Q: What does OFR2 give for tetragonal Sb in I4₁/amd?
A: The electronic density of states near the Fermi level (within about 0.4 eV) is 0.560 states/eV per atom.

Task: estimate the HSE06 hybrid DFT result for trigonal Ag₂Au in P3̄m1 (remark: doubtful: it includes the strain energy of another functional's geometry).
Answer: formation energy from the elements -0.03 eV per atom

Q: What does PET-OMat-S (machine-learned potential) give for CuPdAu2Ni2Sn4 in P3m1 (2 + 2 superlattice)?
A: The formation energy from the elements is -0.17 eV per atom.

Task: estimate the SCAN+rVV10 result for tetragonal TaOF₂ in P4/mmm.
Answer: calculated band gap 0.00 eV